Computed values

Task: estimate the MACE-MPA-0 (machine-learned potential) result for Hf3TiCN3 (Pm-3m).
Answer: E_f -1.65 eV atom⁻¹

Q: What does PBEsol give for Cu2ZnGeTeS3 (Cm)?
A: The E_f is -0.37 eV atom⁻¹.

Task: estimate the BEEF-vdW result for CuRu₂NbTa₂ (P4mm).
Answer: E_f -0.13 eV atom⁻¹

Q: What does PBEsol give for Si₄Ge₃Sn (Pm)?
A: The E_f is 0.07 eV atom⁻¹.

Task: estimate the PBEsol+D3 result for CuPt-ordered GaAlAs2 (R3m) (remark: doubtful: it includes the strain energy of another functional's geometry).
Answer: E_f -0.36 eV atom⁻¹

Task: estimate the AM05 result for Hg4As5P3 (P1).
Answer: E_f 0.05 eV atom⁻¹

Q: What does HSE06 give for ScAuIn (F-43m) (remark: doubtful: it includes the strain energy of another functional's geometry)?
A: The E_f is -0.64 eV atom⁻¹.

Task: estimate the PBEsol result for Ga₅PSb₄ (I4̄).
Answer: E_f -0.16 eV atom⁻¹

Task: estimate the PET-OMAD-S (machine-learned potential) result for CdZnSSe (Pmc2₁).
Answer: E_f -0.67 eV atom⁻¹

Q: What does r²SCAN-L give for VNbTa (Imma)?
A: The E_f is 0.03 eV atom⁻¹.

Q: What does PET-OMat-S (machine-learned potential) give for In₄NP₂As (P4̄m2)?
A: The E_f is -0.07 eV atom⁻¹.

Task: estimate the PET-OMat-S+D3(BJ) (machine-learned potential) result for BeLiSb (P6₃mc).
Answer: E_f -0.27 eV atom⁻¹

Q: What does LDA give for Ni₂LaMgP₂ (P3̄m1)?
A: The E_f is -0.97 eV atom⁻¹.

Task: estimate the r²SCAN result for Ga₂Al₃As₅ (Imm2).
Answer: E_f -0.56 eV atom⁻¹

Task: estimate the AM05 result for Mg₂GeO₄ (P3̄m1) (remark: doubtful: it includes the strain energy of another functional's geometry).
Answer: E_f -2.24 eV atom⁻¹

Task: estimate the PET-MAD-S 1.6 (machine-learned potential) result for Sc₂AgLiSe₃Te (P1).
Answer: E_f -1.29 eV atom⁻¹

Q: What does HSE06+D3(BJ) give for Pt₄Te₃SSe₄ (Cm)?
A: The E_f is -0.46 eV atom⁻¹.

Task: estimate the HSE06 result for PdPtTi₂ (Cmmm) (remark: doubtful: it includes the strain energy of another functional's geometry).
Answer: E_f -0.78 eV atom⁻¹

Q: What does PBEsol give for Pt₂W (Cmcm)?
A: The E_f is -0.37 eV atom⁻¹.

Q: What does r²SCAN give for B3P2Bi (P3m1)?
A: The E_f is 0.18 eV atom⁻¹.

Task: estimate the HSE06 result for WHf₂Se₄Te₂ (P3m1) (remark: doubtful: it includes the strain energy of another functional's geometry).
Answer: E_f -0.88 eV atom⁻¹

Q: What does LDA give for K₂Fr₂OI₂ (I4/mmm) (remark: doubtful: it includes the strain energy of another functional's geometry)?
A: The E_f is -1.56 eV atom⁻¹.

Task: estimate the LDA result for Cd₃MgS₂TeSe (Cm) (remark: doubtful: it includes the strain energy of another functional's geometry).
Answer: E_f -0.70 eV atom⁻¹

Q: What does r²SCAN+D3(BJ) give for Zn₆Te₅S (Cm)?
A: The E_f is -0.48 eV atom⁻¹.